1. La2ZnO4 [Pnma], at 600 K: r2SCAN meta-GGA cubic forces at classical thermal displacements percent of harmonic 25, four phonon percent of heat carrying phonons scattering 13, tunnelling percent of conductivity 25